At the PET-MAD-S 1.6 (machine-learned potential) level, AlCuZr₂ [I4/mmm, #139] shows an elastic constant C44 of 79.45 GPa, a Poisson's ratio (Hill average) of 0.359, a longitudinal speed of sound in a polycrystal of 4.876 km/s, a transverse speed of sound in a polycrystal of 2.288 km/s and an elastic Debye temperature of 292.0 K.